DFT results

According to r2SCAN+rVV10, monoclinic Na₂TcI₆ (space group C2/m, monoclinic) has a largest site-resolved magnetic moment of 2.32 μB, a spontaneous magnetization of 0.00 T and an energy of the lowest non-ferromagnetic order relative to the ferromagnetic state of -10 meV per magnetic atom.
According to r²SCAN, cubic Lu₂NiIn (space group Fm3̄m, cubic) has a largest site-resolved magnetic moment of 0.57 μB, a spontaneous magnetization of 0.00 T, an abs(P(E_F)) of 0.0 % and an energy of the lowest non-ferromagnetic order relative to the ferromagnetic state of -18.8 meV per magnetic atom.
At the r²SCAN level, tetragonal Ti₄TaMn₂Si (space group I4/mcm, tetragonal) shows a largest site-resolved magnetic moment of 3.03 μB, a spontaneous magnetization of 0.19 T, an abs(P(E_F)) of 15 % and an energy of the lowest non-ferromagnetic order relative to the ferromagnetic state of 17 meV per magnetic atom.
At the r²SCAN level, K3Fe2F8 (space group I4/mmm) shows a largest site-resolved magnetic moment of 3.66 μB, a spontaneous magnetization of 0.00 T and an energy of the lowest non-ferromagnetic order relative to the ferromagnetic state of -1 meV per magnetic atom.
At the r2SCAN+rVV10 level, orthorhombic UVO₅ (space group P222₁, orthorhombic) shows a largest site-resolved magnetic moment of 0.86 μB and a spontaneous magnetization of 0.00 T.
At the r2SCAN+rVV10 level, orthorhombic Co₂RhCl₆ (space group Pnnm, orthorhombic) shows a largest site-resolved magnetic moment of 2.51 μB, a spontaneous magnetization of 0.00 T and an energy of the lowest non-ferromagnetic order relative to the ferromagnetic state of -17 meV per magnetic atom.
At the r²SCAN level, Mn2SbAs (space group P-6m2) shows a largest site-resolved magnetic moment of 3.84 μB, a spontaneous magnetization of 1.11 T, an abs(P(E_F)) of 5 % and an energy of the lowest non-ferromagnetic order relative to the ferromagnetic state of 25 meV per magnetic atom.
According to r2SCAN+U, tetragonal ZnMnO₂ (space group P4₁2₁2, tetragonal) has a largest site-resolved magnetic moment of 4.01 μB, a spontaneous magnetization of 0.00 T and an energy of the lowest non-ferromagnetic order relative to the ferromagnetic state of -63 meV per magnetic atom.
At the r2SCAN+U level, orthorhombic MgNiGeO₄ (space group Imma, orthorhombic) shows a largest site-resolved magnetic moment of 1.67 μB, a spontaneous magnetization of 0.00 T and an energy of the lowest non-ferromagnetic order relative to the ferromagnetic state of -97.7 meV per magnetic atom.
At the r²SCAN level, SrCaCrTcO6 (space group P21) shows a largest site-resolved magnetic moment of 2.20 μB, a spontaneous magnetization of 0.10 T, an abs(P(E_F)) of 100 % and an energy of the lowest non-ferromagnetic order relative to the ferromagnetic state of -137 meV per magnetic atom.
According to r2SCAN+U, monoclinic NiTcF₆ (space group P2₁/c, monoclinic) has a largest site-resolved magnetic moment of 1.74 μB, a spontaneous magnetization of 0.11 T and an energy of the lowest non-ferromagnetic order relative to the ferromagnetic state of -19 meV per magnetic atom.
According to r²SCAN, cubic Fe₅Sn (space group F4̄3m, cubic) has a largest site-resolved magnetic moment of 2.99 μB, a spontaneous magnetization of 1.83 T, an abs(P(E_F)) of 26 % and an energy of the lowest non-ferromagnetic order relative to the ferromagnetic state of 119 meV per magnetic atom.